First-principles data

| formula | symmetry | case | functional | remark | result | measured |
|---|---|---|---|---|---|---|
| MgTlO6Br | P312, No. 149 | - | vdW-DF-cx | without LO-TO splitting | top zone-centre optical mode 591 cm^-1 | - |
| Zn2Al2Se5 | P-3m1, No. 164 | - | HSE06+D3 | - | cell volume per atom 22 Å³/atom | - |
| B1 niobium carbide | - | ε = +2.25% along [111], all other strain components zero | BEEF-vdW | - | mean density of states in a window of roughly ±0.2 eV centred on E_F 0.387 states/eV per atom; average Fermi velocity 7.668 10⁵ m/s; E_strain 8.536 meV per atom; σ (uniaxial, tension positive) 11.03 GPa | - |
| Ni2Te | Cmcm, No. 63 | - | HSE12 | - | theoretical band gap 0.0 eV | - |
| Li2ZnSnSeTe3 | Cm, No. 8 | - | MACE-MPA-0 (machine-learned potential) | - | G_H 11.71 GPa; E_VRH 30.80 GPa; Hill-averaged Poisson ratio 0.315; polycrystalline P-wave velocity 3.086 km/s; speed of sound (shear waves, polycrystal) 1.603 km/s; Debye temperature Θ_D from the average sound velocity 171.8 K | - |
| K2NiF4-type dicalcium silicate | - | under biaxial strain of +2% in the (100) plane | HSE06+BSE | - | lowest direct exciton binding energy 0.602 eV; lowest dipole-allowed exciton energy 6.232 eV; refractive index n at 589 nm with electron-hole interaction 1.966 | unstrained Ca2SiO4 (larnite): refractive index = 1.715 (at 589 nm, single tabulated value) |
| ordered Mg0.5Zn0.5Pd | Cmmm, No. 65 | - | r2SCAN | - | ρ(300 K) 5 μΩ cm | - |
| Zr4PdAu | P4/mmm, No. 123 | - | PBEsol | - | cell volume per atom 20 Å³/atom | - |